Computed values

α-quartz SiO$_{2}$, yttrium-on-silicon substitution (Y$_{\mathrm{Si}}$), charge 0, spin 1/2, about C1 symmetry, nucleus: O with 1 Si at 1.67 Å and 1 Y at 2.59 Å, with the most spin by PBEsol on HSE06 geometries -> isotropic ¹⁷O hyperfine coupling a -24.1 MHz, axial ¹⁷O hyperfine coupling b (A∥ = a + 2b) -107 MHz, quadrupole coupling eQVzz/h of ¹⁷O -11.6 MHz, net spin on the atom (in its Voronoi cell) 0.734 electrons
monoclinic HfO2 in P21/c, interstitial Mo, charge +1, spin 1/2, about C1 symmetry, nucleus: O with 4 Hf at 2.15 to 2.40 Å and 1 Mo at 2.20 Å, 2.2 Å from the atom with the most spin by r2SCAN on HSE06 geometries (remark: in a test radical the isotropic part was over 25% off the all-electron value) -> isotropic ¹⁷O hyperfine coupling a -2.85 MHz, axial ¹⁷O hyperfine coupling b (A∥ = a + 2b) -2.40 MHz